tetragonal AuPd2Zn intermetallic (P4/mmm)
functional: PET-OMAD-S (machine-learned potential)
shear modulus (Hill average): 54.57 GPa
Young's modulus (Hill average): 147.7 GPa
elastic constant C11: 239.8 GPa
elastic constant C12: 103.3 GPa
elastic constant C13: 156.0 GPa
elastic constant C33: 196.1 GPa

monoclinic Zn5Se3Te2 (C2/m)
functional: PET-OMAD-S (machine-learned potential)
shear modulus (Hill average): 32.71 GPa
Young's modulus (Hill average): 82.20 GPa
Poisson's ratio (Hill average): 0.256
longitudinal speed of sound in a polycrystal: 3.850 km/s
transverse speed of sound in a polycrystal: 2.203 km/s
elastic Debye temperature: 267.7 K

Zr2TiS3H3Cl3 (Cm)
functional: MACE-MPA-0+D3(BJ) (machine-learned potential)
shear modulus (Hill average): 21.61 GPa
Young's modulus (Hill average): 56.34 GPa
Poisson's ratio (Hill average): 0.303

orthorhombic YSc2GaN4 (yttrium scandium gallium nitride) (Cmmm)
functional: PET-OMat-S (machine-learned potential)
shear modulus (Hill average): 101.5 GPa
Young's modulus (Hill average): 254.8 GPa
Poisson's ratio (Hill average): 0.256
longitudinal speed of sound in a polycrystal: 7.645 km/s
transverse speed of sound in a polycrystal: 4.380 km/s
elastic Debye temperature: 633.6 K

tetragonal Si13C (I-4m2)
functional: PET-OMat-S (machine-learned potential)
shear modulus (Hill average): 63.72 GPa
Young's modulus (Hill average): 156.1 GPa
elastic constant C11: 180.8 GPa
elastic constant C12: 39.78 GPa
elastic constant C13: 62.25 GPa
elastic constant C33: 161.4 GPa

monoclinic TaAu4 intermetallic (C2/m)
functional: SevenNet-l3i5 (machine-learned potential)
remark: doubtful: it relaxed to a cell whose proportions differ from the given one's by over 8%
shear modulus (Hill average): 15.31 GPa
Young's modulus (Hill average): 44.56 GPa
highest zone-centre vibration of the computed cell: 136.9 cm⁻¹
Poisson's ratio (Hill average): 0.455
longitudinal speed of sound in a polycrystal: 3.210 km/s
transverse speed of sound in a polycrystal: 0.919 km/s

Mo2SiGe3 (C2)
functional: MACE-MPA-0 (machine-learned potential)
shear modulus (Hill average): 103.5 GPa
Young's modulus (Hill average): 260.4 GPa
Poisson's ratio (Hill average): 0.258
longitudinal speed of sound in a polycrystal: 6.257 km/s
transverse speed of sound in a polycrystal: 3.572 km/s
elastic Debye temperature: 479.8 K

tetragonal In3PSb2 (I-4m2)
functional: GGA-PBEsol
shear modulus (Hill average): 23.03 GPa
Young's modulus (Hill average): 59.71 GPa
elastic constant C11: 84.76 GPa
elastic constant C12: 23.92 GPa
elastic constant C13: 38.46 GPa
elastic constant C33: 69.19 GPa

monoclinic molybdenum diarsenide (MoAs2) (C2/m), under 20 GPa
functional: PET-OMAD-S (machine-learned potential)
shear modulus (Hill average): 116.9 GPa
Young's modulus (Hill average): 302.1 GPa
Poisson's ratio (Hill average): 0.292
longitudinal speed of sound in a polycrystal: 6.585 km/s
transverse speed of sound in a polycrystal: 3.572 km/s
elastic Debye temperature: 482.8 K

monoclinic Cs5H4F (C2/m)
functional: PET-MAD-S 1.6 (machine-learned potential)
shear modulus (Hill average): 8.23 GPa
Young's modulus (Hill average): 19.77 GPa
Poisson's ratio (Hill average): 0.201
longitudinal speed of sound in a polycrystal: 2.444 km/s
transverse speed of sound in a polycrystal: 1.495 km/s
elastic Debye temperature: 156.4 K

orthorhombic Y2Ag2Ga intermetallic (Cmmm)
functional: MACE-MPA-0 (machine-learned potential)
shear modulus (Hill average): 18.96 GPa
Young's modulus (Hill average): 51.63 GPa
Poisson's ratio (Hill average): 0.361
longitudinal speed of sound in a polycrystal: 3.596 km/s
transverse speed of sound in a polycrystal: 1.675 km/s
elastic Debye temperature: 198.1 K

tetragonal Li2BaTiO4 (lithium barium titanium oxide) (I-42m)
functional: MACE-MPA-0 (machine-learned potential)
shear modulus (Hill average): 32.44 GPa
Young's modulus (Hill average): 84.49 GPa
elastic constant C11: 130.9 GPa
elastic constant C12: 57.98 GPa
elastic constant C13: 45.20 GPa
elastic constant C33: 94.45 GPa

tetragonal GaCu2BSe4 (I-4)
functional: PET-OMAD-S (machine-learned potential)
shear modulus (Hill average): 35.71 GPa
Young's modulus (Hill average): 93.20 GPa
highest zone-centre vibration of the computed cell: 537.7 cm⁻¹
energy of mixing from CuGaSe2 and CuBSe2 in the I-42d structure: 9.923 meV/atom
Poisson's ratio (Hill average): 0.305
longitudinal speed of sound in a polycrystal: 4.709 km/s

monoclinic InBiO4 (indium bismuth oxide) (C2/c)
functional: PET-OMat-S (machine-learned potential)
shear modulus (Hill average): 45.49 GPa
Young's modulus (Hill average): 120.6 GPa
Poisson's ratio (Hill average): 0.325
longitudinal speed of sound in a polycrystal: 4.651 km/s
transverse speed of sound in a polycrystal: 2.367 km/s
elastic Debye temperature: 334.0 K

cubic TiRu3C (titanium ruthenium carbide) (Pm-3m)
functional: MACE-MPA-0 (machine-learned potential)
shear modulus (Hill average): 105.7 GPa
Young's modulus (Hill average): 282.4 GPa
elastic constant C11: 512.4 GPa
elastic constant C12: 173.3 GPa
elastic constant C44: 76.33 GPa
Poisson's ratio (Hill average): 0.336

tetragonal Y3Ru2Ni intermetallic (P4/mmm)
functional: PET-OMat-S (machine-learned potential)
shear modulus (Hill average): 39.00 GPa
Young's modulus (Hill average): 103.3 GPa
elastic constant C11: 180.3 GPa
elastic constant C12: 56.92 GPa
elastic constant C13: 63.49 GPa
elastic constant C33: 158.1 GPa

cubic NbV3Fe4Sb4 (niobium vanadium iron antimonide) (P-43m)
functional: GGA-PBEsol
shear modulus (Hill average): 65.97 GPa
Young's modulus (Hill average): 176.3 GPa
highest zone-centre vibration of the computed cell: 346.8 cm⁻¹
energy of mixing from NbFeSb and VFeSb in the F-43m structure: 11.39 meV/atom
Poisson's ratio (Hill average): 0.336
longitudinal speed of sound in a polycrystal: 5.681 km/s

SrAg2S2 (I4/mmm)
functional: r²SCAN
shear modulus (Hill average): 19.14 GPa
Young's modulus (Hill average): 52.29 GPa
elastic constant C11: 114.4 GPa
elastic constant C12: 42.52 GPa
elastic constant C13: 39.50 GPa

tetragonal Rb4SSe (P4/mmm)
functional: GGA-PBEsol
shear modulus (Hill average): 7.50 GPa
Young's modulus (Hill average): 19.54 GPa
elastic constant C11: 26.00 GPa
elastic constant C12: 12.98 GPa
elastic constant C13: 10.27 GPa

Cd2AlNO2 (Cmc21)
functional: GGA-PBEsol
shear modulus (Hill average): 39.10 GPa
Young's modulus (Hill average): 106.7 GPa
Poisson's ratio (Hill average): 0.364
longitudinal speed of sound in a polycrystal: 5.521 km/s
transverse speed of sound in a polycrystal: 2.553 km/s

hexagonal Zr3PtRh2Zn3 intermetallic (P-62m)
functional: PET-OMat-S (machine-learned potential)
shear modulus (Hill average): 39.46 GPa
Young's modulus (Hill average): 108.2 GPa
elastic constant C11: 194.0 GPa
elastic constant C12: 121.5 GPa
elastic constant C13: 118.6 GPa
elastic constant C33: 156.7 GPa

PtPd2Mg (P4/mmm)
functional: PET-OMAD-S (machine-learned potential)
shear modulus (Hill average): 60.43 GPa
Young's modulus (Hill average): 162.2 GPa
elastic constant C11: 210.2 GPa
elastic constant C12: 148.8 GPa
elastic constant C13: 150.4 GPa
elastic constant C33: 216.2 GPa

CuPbBi (F-43m)
functional: PET-OMat-S (machine-learned potential)
shear modulus (Hill average): 10.85 GPa
Young's modulus (Hill average): 30.49 GPa
elastic constant C11: 93.63 GPa
elastic constant C12: 33.41 GPa
elastic constant C44: 4.57 GPa
Poisson's ratio (Hill average): 0.405

trigonal TiHfV2N4 (titanium hafnium vanadium nitride) (P3m1)
functional: PET-OMat-S (machine-learned potential)
shear modulus (Hill average): 80.20 GPa
Young's modulus (Hill average): 214.7 GPa
elastic constant C11: 325.7 GPa
elastic constant C12: 238.1 GPa
elastic constant C13: 104.6 GPa
elastic constant C33: 448.8 GPa